Simulation summary

r²SCAN gives Sr4Hf3ZrO12 [P-1, No. 2] an effective electron mass at 14° to the [1−10] direction of 0.72 m_0, a me* (12° from [001]) of 0.84 m_0 and an effective electron mass at 14° to the [110] direction of 0.90 m_0.